single Pt adatom at a densely packed step edge of Nb(110) by transition-state theory on RPBE with PBEsol's prefactor (remark: the same calculation in r2SCAN+rVV10 missed its lab check on barriers; the slab's magnetism may be an artefact) → rate constant k(25 °C) per path for descent of the step by hopping 0.00057 s⁻¹, rate constant k(100 °C) per path for descent of the step by hopping 0.68 s⁻¹, rate constant k(250 °C) per path for descent of the step by hopping 2200 s⁻¹, rate constant k(400 °C) per path for descent of the step by hopping 190000 s⁻¹
Sn(CH₃)₄ + Si₂H₆ → SnH(CH₃)₃ + CH₃SiH₂SiH₃ TS (ligand exchange, gas phase), singlet path by ωB97X-D3(BJ) → imaginary frequency magnitude 404 cm^-1, additional inter-reactant Sn–Si bond distance 2.86 Å, Sn-Si MBO (additional reactant–reactant bond) 0.27, net Hirshfeld charge on the first reactant moiety 0.22 e